Calculated properties

transition-state theory on RPBE//r2SCAN+rVV10 predicts that the reaction 2 N (adatoms) → N2(g) (desorption of a group V dimer) at two adatoms in neighbouring hollows (bare N and bare N) on clean GaN(0001) with N adatoms (not counting the cost of moving one adatom there from the 2×2 pattern, 1.05 nm² cell) (remark: not checked against measurements; a spin crossing wasn't calculated; its electronic state is in doubt) has a log10 of the rate constant of crossing the barrier in s⁻¹ (700 °C) of 1.8, a log10 of the rate constant of crossing the barrier in s⁻¹ (900 °C) of 3.8 and a log10 of the rate constant of crossing the barrier in s⁻¹ (1100 °C) of 5.3. transition-state theory on rev-vdW-DF2//r2SCAN+rVV10 gives the etch step Br2(g) → Br (on 1 In and 1 Zn) + Br (on 1 O) (Br2 breaking its Br-Br bond) on pristine amorphous InGaZnO4 (1.16 nm² slab model) (remark: not checked against measurements; a lower path may exist; one patch of a glass that a learned potential made) a log10 of the rate constant of crossing the barrier in s⁻¹ (from an intermediate, 25 °C) of 6.8, a log10 of the rate constant of crossing the barrier in s⁻¹ (from an intermediate, 250 °C) of 9.2 and a log10 of the rate constant of crossing the barrier in s⁻¹ (from an intermediate, 600 °C) of 10.4. transition-state theory on HSE06-D3(BJ)//r2SCAN+rVV10 gives the etch step (*Si)GeF3 + HF(g) + H2O(g) → *SiH + GeF4(g) + H2O(g) (HF breaking the last Ge-Si back bond, with H2O as the proton's relay) on Si(111) with one H on each top Si atom (A = 1.15 nm² per surface cell) (remark: r2SCAN+rVV10 missed its lab check on barriers) a log10 of the rate constant of crossing the barrier in s⁻¹ (from the adsorbed state, 25 °C) of -22.6, a log10 of the rate constant of crossing the barrier in s⁻¹ (from the adsorbed state, 250 °C) of -8.2 and a log10 of the rate constant of crossing the barrier in s⁻¹ (from the adsorbed state, 600 °C) of -0.5. transition-state theory on r2SCAN+rVV10 gives the reaction O-H* + O-Ru(EtCp)* → (O)2Ru* + EtCpH (later ligand exchange; following O-H* + Ru(EtCp)(dmpd) → O-Ru(EtCp)* + Hdmpd; the grafted Ru is bonded to one O and one OH of the surface; dmpd = 2,4-dimethylpentadienyl) on a-SiO2 with 4.1 OH/nm² (lateral cell area of 1.45 nm²) (remark: this method missed its lab check on barriers; a spin crossing wasn't calculated; may be largely strain; one patch of a glass that a learned potential made; the products lie above the transition state) a log10 of the rate constant of crossing the barrier in s⁻¹ (100 °C) of 1.9, a log10 of the rate constant of crossing the barrier in s⁻¹ (200 °C) of 4.2, a log10 of the rate constant of crossing the barrier in s⁻¹ (300 °C) of 5.7 and a log10 of the rate constant of crossing the barrier in s⁻¹ (400 °C) of 6.8.